DFT results

## gaseous W(PH3), name: (phosphine)tungsten
r²SCAN-D4//ωB97X-D3(BJ) results
remark: not checked against measurements; includes a large, rough spin-orbit shift; a ground state's spin is unsure; the neutral has a lower form
vertical ionization energy: 5.87 eV
adiabatic ionization energy: 5.87 eV

## amorphous InGaZnO4, O atom (bonded to 1 In, 1 Ga and 2 Zn; 3.73 Å from the defect) at an O vacancy holding one H (charge +1; as H on metal; the missing O was bonded to 2 In and 1 Zn; nearest metals In at 2.1 Å, In at 2.1 Å, Zn at 2.3 Å, Ga at 2.9 Å and Zn at 3.1 Å)
DFT-r2SCAN results
remark: such values missed their lab check; a learned potential made the glass; the structure isn't a minimum in HSE06
quadrupole coupling C_Q of ¹⁷O: 1.69 MHz
field-gradient asymmetry η: 0.54